Calculations on S-covered 4H-SiC(11-20) (bare starting surface, 3.7 S nm⁻²) (surface unit cell of 1.07 nm²) with r2SCAN+rVV10 (remark: from a provisional projection) yield a mean ICOHP of the intact back bonds to Si before the modification (surface C bonded to 1 S of the added atoms) of -8.61 eV and a mean ICOHP of the intact back bonds to Si after the modification (surface C bonded to 1 S of the added atoms) of -6.81 eV.

With r2SCAN+rVV10//rev-vdW-DF2, we obtain for the reaction Cu(hfac)(vtms)* + H* → Cu(vtms)* + Hhfac* on Cu(111) (Hhfac: hexafluoroacetylacetone (enol), hfac: hexafluoroacetylacetonate, vtms: vinyltrimethylsilane, SiC5H12) (remark: the same calculation in rev-vdW-DF2 missed its lab check; the saddle is only one stage's, and another may be higher; DFT didn't follow the whole path) an activation barrier from the separately adsorbed reactants of 1.07 eV.

With rev-vdW-DF2, we obtain for the CH₃CCH + O → CH₂CCH + OH reaction with all species adsorbed on Ir(100) (remark: not checked against measurements) a reaction energy (each species adsorbed separately) of -0.18 eV.

Calculations on the band of the O-H stretch of hydrogen-bonded OH bonded to Si (2 modes per cell) at the reacting site before the step B-O-H* + HfCl4 → B-O-HfCl3* + HCl (earlier: BCl3 binds at O-H and loses Cl as HCl, then H2O replaces the grafted group's Cl with OH, releasing HCl (twice)) on (101)-oriented alpha-cristobalite SiO₂ with 4.9 Q3 Si-OH surface sites per nm² (1.6 nm² supercell) with GGA-PBEsol yield a mean length of the stretching bonds of 0.989 Å.

Calculations on aqueous-phase HCl attack cleaving the Ge–N linkage of the GeF₃-NHGe(OH)₃ cluster representing an oxidized germanium nitride surface (3 extra explicit H2O, [preassociated etchant] = 1 M, associative mechanism) with ωB97M-V/C-PCM//B3LYP-D4 (remark: this method missed its lab check) yield a Gibbs energy of the fourth intermediate relative to the separated reactants (adduct, 25 °C) of -39.2 kJ/mol and a Gibbs energy of the product complex relative to the separated reactants (25 °C) of -56.5 kJ/mol.

Calculations on a C atom (bonded to 3 H and Ga) of intact adsorbed GaMe3 on clean W(110) (adsorbate coverage of 0.88 per nm²) with r2SCAN ΔSCF on r2SCAN+rVV10 geometries (remark: not checked against measurements; at best metastable, as a reacted form is lower) yield a core-level C 1s binding-energy shift (relative to C bonded to 3 H and Ga in gaseous GaMe3, after adding the adsorbate-free surface's work function) of -1.36 eV, an initial-state part of the C 1s shift (relative to C bonded to 3 H and Ga in gaseous GaMe3, after adding the adsorbate-free surface's work function) of 0.95 eV and a final-state (screening) part of the C 1s shift (relative to C bonded to 3 H and Ga in gaseous GaMe3, after adding the adsorbate-free surface's work function) of -2.31 eV.

Calculations on amorphous Ru54Si36O10 (melt-quenched) with r2SCAN on PBEsol geometries (remark: its elements have begun to separate, so it may depend on the cell's size; a learned potential made the glass) yield a rough share of the projected density of states at the Fermi level (on Ru) of 96 %, a rough share of the projected density of states at the Fermi level (on Si) of 3 % and a rough share of the projected density of states at the Fermi level (on O) of 1 %.

With r²SCAN, we obtain for Ga-segregated Mo(001)/TiN(001) coincidence interface (solute in place of Mo, 1.6 Å away from the interface plane, areal density one solute per 0.79 nm², 8:9 cell matching, rotation angle 45°, TiN in-plane strains of -0.7% and -0.7%) (remark: not checked against measurements; an idealized interface, with no sites tried inside the TiN) a segregation energy from a substitutional site in bulk Mo (negative if bound) of -0.76 eV.

Calculations on a free-standing (0001) nanofilm (thickness 0.79 nm) of Co [P6₃/mmc] (4-atomic-layer slab, ordered F adsorption on the top side at a coverage of 9.6 × 10¹⁴ atoms/cm², conduction along [11-20] at 300 K) with r2SCAN on rescaled PBEsol geometries (remark: not checked against measurements; a lower magnetic state may have been missed) yield a ballistic conductance per width (Fermi level shifted by -0.2 eV) of 9.01 G₀/nm, a ballistic conductance per width (Fermi level shifted by -0.1 eV) of 8.68 G₀/nm, a ballistic conductance per width (Fermi level shifted by +0.1 eV) of 7.84 G₀/nm and a ballistic conductance per width (Fermi level shifted by +0.2 eV) of 8.46 G₀/nm.

Calculations on C on La's site in hexagonal La2O3 [P-3m1] (charge +1, at a 4-fold site of O, 4-fold site of O and a 4-fold site of O, C1 symmetry, local vibrational mode: the 3rd highest of 6, mostly of atoms other than the defect's C) with HSE06 at r2SCAN's lattice (remark: its lab check passed, but had no case like this; the structure may be metastable in r2SCAN) yield a harmonic wavenumber of 1065 cm-1.

Calculations on a vacancy on the Hf sublattice of monoclinic HfO₂ [P2₁/c] (charge state -4) with r2SCAN + T-matrix (remark: not checked against measurements; the defect's scattering is probably a little low; a charged defect's resonance can depend on the cell's size; the change in the bonds probably reaches beyond the atoms calculated; the host's anharmonic force constants fit less well than usual; a lower structure may have been missed; this charge state may not be the stable one) yield a lowest resonant phonon-scattering frequency (sharp or broad, from the scattering phase shifts) of 3.0 THz.

With r²SCAN, we obtain for an added Rh atom in a-Al₃O₃N (defect charge -1, energetically preferred site of each cell, arithmetic mean over cells) (remark: this method missed its lab check; a learned potential made the glass) a distance from Rh to its nearest atom of 2.09 Å.

With ωB97M-V//r2SCAN+rVV10, we obtain for the reaction H2O(g) → OH* + H* (dissociative adsorption; OH goes to the Ga atom and H to the Sb atom) at two bonded surface atoms (bare Ga and bare Sb) on clean (110) face of GaSb (surface cell area 1.58 nm²) (remark: not checked against measurements) an adsorption energy before reaction (negative if bound) of -0.82 eV and a reaction energy (from the separated reactants to the product) of 0.01 eV.

With LAK on r2SCAN+rVV10 geometries, we obtain for 2H-phase MoS₂ (P63/mmc) with 3.12% V-for-Mo substitution (dopant concentration 5.8×10²⁰ cm⁻³) (non-SOC calculation, bulk layered phase, ordered array of charge-neutral dopants, undoped lattice constants from r2SCAN+rVV10) (remark: not checked against measurements) a shift of the valence band edge on doping (aligned at the host's cores) of 0.075 eV, a spectral weight kept by the valence band edge of 97 %, a share of the valence band edge on V of 5.0 %, a shift of the conduction band edge on doping (aligned at the host's cores) of 0.032 eV, a spectral weight kept by the conduction band edge of 98 % and a share of the conduction band edge on V of 1.3 %.

With TASK, we obtain for C_O with added H near the a-HfO₂/a-InGa₃Zn₂O₈ interface (within non-crystalline InGa₃Zn₂O₈, 1.9 Å from interface no. 1) (remark: one site in one model; one charge is only metastable; the glass itself may hold the carrier; the same calculation in HSE06 missed its lab check) a transition level above valence band of amorphous InGa3Zn2O8 (+1/0) of 2.72 eV.

With PBE0-D3(BJ)//ωB97X-D3(BJ), we obtain for the gas-phase dissociative ionization e⁻ + Mg(OH)(hfac) → Mg(OH)⁺ + hfac + 2 e⁻ (hfac: hexafluoroacetylacetonato) (remark: not checked against measurements) a thermochemical threshold energy at 0 K of 12.77 eV.